Computed values

Calculations on a surface Al atom (bonded to 5 O, and to C of the adsorbate; 1.6 Å below the adsorbate-free surface's top heavy atom) beside reacted AlMe3 (split into C2H6Al (on Al and O) and CH3 (on Al)) on hydroxylated α-Al2O3(1-102), with 4.1 terminal OH and 4.1 bridging OH per nm² (coverage 0.82 per nm²) with r²SCAN+rVV10 (remark: other products may be lower) yield a d_min(Al–O) of 1.79 Å, a longest Al–O bond of 1.99 Å and a d(Al–C_ads) of 2.26 Å.